In the lab, unstrained LiNbO3 (R3c) shows a smallest direct gap of 3.9 eV (single crystal, 298 K, direct transition). When paraelectric LiNbO3 (-4.5% biaxial strain in the (0001) plane) is calculated with r²SCAN, the computed direct gap E_g,dir is 3.028 eV.
Experiment gives unstrained FePt3 (disordered, Fm-3m) a saturation moment per atom of 1 μB (disordered by plastic deformation, 24.9 at.% Fe). When L12 FePt3 (Pm-3m) (on the lattice of VPt3) is calculated with AM05, the magnetic moment is 1.07 μB per atom.
We ran HSE06@PBE on orthorhombic CdHgPBr (Pmm2) (+1% uniaxial strain along [010]) and found that its computed direct gap E_g,dir is 1.853 eV.
When rhombohedral ordered Cd0.4Mg0.6Se0.6Te0.4 (R3m) is calculated with GGA-PBEsol, the ρ_calc is 4.444 g/cm^3, the avg. NN distance r_NN is 2.644 Å, the a-axis lattice constant is 4.374 Å, the c lattice constant is 53.43 Å and the average Mg-site bond length (4 nearest neighbors) is 2.657 Å.
We ran GGA-PBEsol on Cs2Sr2Cl3Br3 (P-4m2) and found that its computed direct gap E_g,dir is 4.663 eV.
We ran HSE06@PBE on rhombohedral ZnSiN2 (R3m) (-3% biaxial strain in the (0001) plane) and found that its computed E_gap is 2.22 eV.
We ran PBE0@PBE on orthorhombic ordered Na2MgSe0.5S1.5 (Fmm2) and found that its computed E_gap is 4.31 eV.
We ran LAK on double perovskite Sr2AlSbO6 (+0.75% uniaxial strain along [110]) and found that its strain energy per atom is 0.538 meV/atom and its uniaxial stress (tension positive) is 2.199 GPa.
We ran GGA-PBEsol on tetragonal ordered AgInI0.5Cl0.5Br (P4mm) and found that its reciprocal of the direction-averaged inverse hole effective mass is 0.781 m_0, its C11 is 34.81 GPa, its C12 is 17.08 GPa, its C13 is 8.58 GPa and its C33 is 13.08 GPa.
When cubic Ca6SnO8 (Fm-3m) is calculated with SevenNet-0 (machine-learned potential), the arithmetic mean of the Voigt and Reuss shear moduli is 59.03 GPa, the Hill-averaged Young's modulus is 147.2 GPa, the C11 is 171.0 GPa, the C12 is 59.98 GPa, the C44 is 61.52 GPa and the polycrystalline Poisson's ratio ν (Hill average) is 0.247.
We ran GGA-PBE on VP2 (P6/mmm) and found that its ρλ figure of merit for c-axis transport is 4.134 10⁻¹⁶ Ω m².
We ran r²SCAN on rhombohedral Be3Ti (R-3m) (+0.8% uniaxial strain along [11-20]) and found that its magnetic moment is 0.23 μB per atom.
When cubic PbTiO3 (Pm-3m) (started as Pm-3m) is calculated with HSE, the computed direct gap E_g,dir is 2.666 eV.
When MgTlH3 (Pm-3m) is calculated with DFT-LDA, the reciprocal of the direction-averaged inverse hole effective mass is 0.384 m_0.
When rhombohedral KSbN2O8 (R-3) (+3% biaxial strain in the (0001) plane) is calculated with PET-OMat-S (machine-learned potential), the strain energy per atom is 7.748 meV/atom and the average in-plane stress (σ_xx + σ_yy)/2 (tensile > 0) is 3.194 GPa.
We ran r2SCAN+D3(BJ) on In3Ga2AlN6 (Cm) and found that its reciprocal of the direction-averaged inverse hole effective mass is 0.369 m_0.